When an argon interstitial defect in Al3GaP4 [P-43m] (an ordered alloy) is calculated with DD-RSH-CAM (remark: the carriers may be the host's own; a lower state may be missing; this method missed its lab check), the highest stable charge is 2 e and the lowest stable charge is 0.00 e.
We ran DFT-HSE06 on Ge on Mg's site in Mg3CdTe4 [P-43m] (an ordered alloy) (remark: a further charge may be stable) and found that its highest stable charge is 2 e and its lowest stable charge is 0.00 e.
When Pd on Bi's site in rhombohedral Bi2Se3 [R-3m] is calculated with DD-RSH-CAM (remark: a charge may not be stable; this method missed its lab check), the highest stable charge is 1 e.
When a lead substitutional on aluminum in AlGaSb2 [P-4m2] (an ordered alloy) is calculated with DFT-HSE06 (remark: this method missed its lab check), the highest stable charge is 1 e and the lowest stable charge is 0.00 e.
When a lead substitutional on aluminum in Al7BN8 [Cm] (an ordered alloy, on the 4b site with 4 N neighbours at a mean 1.90 Å) is calculated with DFT-HSE06 (remark: a further charge may be stable; this method missed its lab check), the highest stable charge is 1 e.
When a hydrogen interstitial defect in Al2SbAs [P-4m2] (an ordered alloy) is calculated with r2SCAN+rVV10 with HSE06 band edges (remark: a lower state may be missing), the highest stable charge is 1 e and the lowest stable charge is -1 e.
We ran DFT-HSE06 on a niobium substitutional on magnesium in Zn3MgSe4 [P-43m] (an ordered alloy) (remark: a charge may not be stable) and found that its highest stable charge is 3 e.
When a niobium substitutional on aluminum in Al7InN8 [Cm] (an ordered alloy, on the 4b site with 4 N neighbours at a mean 1.90 Å) is calculated with DD-RSH-CAM, the highest stable charge is 2 e.
When a single Ni atom adsorbed on free-standing puckered SnS monolayer is calculated with DFT-HSE06 (remark: a charge is only barely stable), the highest stable charge is 2 e and the lowest stable charge is -2 e.
When a tin substitutional on sulfur in stibnite diantimony trisulfide [Pnma] (on the 4c site with 3 Sb neighbours at a mean 2.75 Å) is calculated with DD-RSH-CAM (remark: a charge may not be stable; a further charge may be stable), the highest stable charge is 6 e.
We ran DD-RSH-CAM on C on Sb's site in Al4Sb3As [P-43m] (an ordered alloy) (remark: this method missed its lab check) and found that its highest stable charge is 0.00 e and its lowest stable charge is -1 e.
We ran r2SCAN+rVV10 with HSE06 band edges on a silver interstitial defect in alpha-diarsenic tritelluride [C2/m] (remark: a lower state may be missing; a further charge may be stable; this method missed its lab check) and found that its highest stable charge is 1 e and its lowest stable charge is 0.00 e.
When a ruthenium substitutional on zinc in ZnMgO2 [Pmc2_1] (an ordered alloy) is calculated with DD-RSH-CAM, the highest stable charge is 3 e and the lowest stable charge is 0.00 e.
When a single chlorine adatom on a free-standing 2H-WS2 monolayer compressed biaxially by 2% is calculated with DFT-HSE06 (remark: a charge is only barely stable), the highest stable charge is 1 e and the lowest stable charge is -1 e.
When a germanium substitutional on zinc in Zn7MgSe8 [F-43m] (an ordered alloy, on the 4b site with 4 Se neighbours at a mean 2.47 Å) is calculated with r2SCAN with HSE06 band edges (remark: a further charge may be stable), the highest stable charge is 2 e and the lowest stable charge is 0.00 e.
When a cerium substitutional on barium in tetragonal barium metatitanate [P4mm] is calculated with DD-RSH-CAM (remark: the perfect host is probably unstable at 0 K; a further charge may be stable; not checked against measurements), the highest stable charge is 2 e and the lowest stable charge is 0.00 e.